rSCAN run on ZrTiO4, thin (100)-oriented layer, around 8 angstroms thick, outermost oxygen swapped out for selenium finished: ionization energy = 7.37 eV
PBEsol run on AlBN2 (#8), (010) facet, 6.7 Å thick layer finished: ionization energy = 5.01 eV
PBEsol run on CsICl2 (#166), (11-20) facet, 15.0 Å thick layer finished: ionization energy = 5.66 eV
HSE06@PBE run on BAs (#156), free-standing 2D crystal, 3 monolayers finished: ionization energy = 5.17 eV
SCAN run on Si, (111) facet, 15.7 Å thick hydrogen-passivated film finished: ionization energy = 4.94 eV
HSE06@PBE run on rutile-type SiO2, (110) facet, 11.9 Å thick layer finished: ionization energy = 9.33 eV; vs experiment: SiO2 (amorphous): ionisation energy = 9.4 eV
HSE06 run on GeTe, thin (11-20)-oriented layer, around 8 angstroms thick, outermost germanium swapped out for lead finished: ionization energy = 4.50 eV
revPBE+D3(BJ) run on ilmenite-type MgSnO3 (#148), (11-20) facet, 8.0 Å thick layer finished: ionization energy = 6.39 eV
WC run on ZnTe, (10-10) film, about 11 Å thick finished: ionization energy = 5.13 eV
LDA run on chalcopyrite MgSiN2, (110) facet, 8.2 Å thick layer finished: ionization energy = 5.46 eV
HSE06@PBE run on CdZnSe2 (#26), (010) facet, 21.6 Å thick layer finished: ionization energy = 6.15 eV
PBE+D3(BJ) run on clinopyroxene MgGeO3 (C2/c), (001) surface, 10.3 Å film finished: ionization energy = 6.73 eV
PBE run on Bi2Sb2Se3Te3, free-standing 2D crystal finished: ionization energy = 5.37 eV
r²SCAN run on geikielite (MgTiO3) (#148), (11-20) facet, 5.1 Å thick layer finished: ionization energy = 7.12 eV
LDA run on Si3H, free-standing 2D crystal finished: ionization energy = 4.99 eV
r²SCAN run on PdSeS (#29), (100) facet, 5.8 Å thick layer finished: ionization energy = 5.52 eV
PBEsol run on Sn2SSe (R-3m), (11-20) surface, 8.3 Å film finished: ionization energy = 4.56 eV
PBE run on Sc3Y2N5 (I4/mmm), (110) surface, 4.7 Å film finished: ionization energy = 3.02 eV
PBE+D4 run on rock-salt SrO, (001) facet, 15.4 Å thick layer finished: ionization energy = 3.54 eV
r²SCAN+rVV10 run on 3R-MoSSe (R3m), sheet, 1 layer (remark: doubtful) finished: ionization energy = 6.21 eV
r²SCAN+rVV10 run on zinc-blende ScN, (110) facet, 8.6 Å thick layer finished: ionization energy = 3.73 eV
PW91 run on Ba2AgSb (#225), (110) facet, 8.7 Å thick layer finished: ionization energy = 2.89 eV
HSE03 run on TiSnO4 (#119), (100) facet, 3.8 Å thick layer finished: ionization energy = 8.65 eV
LDA run on BN (P-6m2), sheet, 5 layers finished: ionization energy = 6.17 eV